{"formula": "thermal ALD of PtSi on Si-terminated PtSi(011) (axes b < a < c) from Pt(MeCp)(CH3)3, then Si2Cl6, then H2", "case": "doses: 10 Pa for 2 s then 100 Pa for 10 s then 100 Pa for 10 s, with 5 s purges", "xc": "a mean-field microkinetic model on r²SCAN+rVV10//rev-vdW-DF2 (worse than guessing on published processes)", "remark": "this model missed its lab check; growth from the precursor alone may be false; the model has no sink for the precursor's carbon, so any that stays limits growth; saturation is unsure, as dense layers rebuild the surface; no growth of PtSi, with solid SiC favoured; that may be false, as this functional puts deposition too far uphill", "net Pt growth per cycle (100 °C) [atoms/nm²]": 0.00, "net Si growth per cycle (100 °C) [atoms/nm²]": 0.00, "net Pt growth per cycle (200 °C) [atoms/nm²]": 0.00, "net Si growth per cycle (200 °C) [atoms/nm²]": 0.00}